Computed values

With r2SCAN, we obtain for rhombohedral Be2 C7 Ti6 in R3̄m an E_f of -0.84 eV atom⁻¹.

With r²SCAN+rVV10, we obtain for monoclinic Nb4 O15 Sr3 Ti1 in Pc an E_f of -3.21 eV atom⁻¹.

With r2SCAN, we obtain for triclinic Al4 F24 K1 Na11 in P1 an E_f of -3.40 eV atom⁻¹.

With r2SCAN, we obtain for rhombohedral La1 Li1 Y2 in R3̄m an E_f of 0.12 eV atom⁻¹.

Calculations on orthorhombic As2 Fe4 O9 in Pbam with r²SCAN+U yield an E_f of -1.57 eV atom⁻¹.

With r²SCAN+rVV10, we obtain for trigonal Au2 Zn3 in P3̄m1 an E_f of -0.19 eV atom⁻¹.

Calculations on cubic B1 Ir1 in F4̄3m with HSEsol yield an E_f of 0.08 eV atom⁻¹.

Calculations on tetragonal Ag4 Cd3 Zn1 in P4/mmm with r2SCAN yield an E_f of -0.06 eV atom⁻¹.